Calculated properties

Calculations on a sheet of TlCuS (P4/nmm) (1 layer) with GW (G₀W₀@PBEsol) yield a calculated energy band gap of 1.27 eV.
Calculations on a (110)-oriented surface of monoclinic Cs<sub>3</sub>BAs<sub>2</sub> (C2/c) (20.2 Å film) with r2SCAN meta-GGA yield a calculated energy band gap of 1.66 eV. In the lab, bulk Cs3BAs2 (monoclinic) shows a band gap of 1.8 eV (single crystal).